First-principles data

Calculations on Sr3CuAg [C2/m, no. 12] with DFT (r2SCAN) yield a (ρλ)_max (worst transport axis) of 42.1 ×10⁻¹⁶ Ω m².
With DFT (r2SCAN), we obtain for LaYS2 [P4/mmm] a (ρλ)_max (worst transport axis) of 11.2 ×10⁻¹⁶ Ω m².
Calculations on Zr2AlAs [Amm2, no. 38] with DFT (r2SCAN) yield a (ρλ)_max (worst transport axis) of 29.7 ×10⁻¹⁶ Ω m².
With DFT (r2SCAN), we obtain for Y3Pt2Ga9 [Immm, no. 71] a (ρλ)_max (worst transport axis) of 36.0 ×10⁻¹⁶ Ω m².
Calculations on ThPtAl [P-62m, no. 189] with DFT (r2SCAN) yield a (ρλ)_max (worst transport axis) of 45.0 ×10⁻¹⁶ Ω m².
With DFT (r2SCAN), we obtain for Y4RuPt3 [P4/mmm, no. 123] a (ρλ)_max (worst transport axis) of 15.0 ×10⁻¹⁶ Ω m².
With DFT (r2SCAN), we obtain for Y2Au4Zn [C2/m, no. 12] a (ρλ)_max (worst transport axis) of 29.6 ×10⁻¹⁶ Ω m².
With DFT (r2SCAN), we obtain for Y5Pt [C2/m, no. 12] a (ρλ)_max (worst transport axis) of 30.3 ×10⁻¹⁶ Ω m² and a transport spin polarization of -4 %.